Simulation summary

Compound & Space group & System & Method & Surface energy [J/m2] & lab value \\
\hline
SnSiO4 & Cmmm, #65 & (010) face, 12.7 Å film & r²SCAN & 1.4 & - \\
hcp Ag & P63/mmc & (11-20) surface, 5.9 Å film & PET-OMat-S (machine-learned potential) & 0.8 & Ag (Fm-3m): mean surface energy = 1.14 J/m² \\
Zr3CN2 & I4/mmm, #139 & (001) face, 6.9 Å film & PET-MAD-S 1.6 (machine-learned potential) & 1.4 & - \\
RuCo & P-3m1, #164 & (10-10) face, 9.2 Å film & GGA-PBE & 2.4 & - \\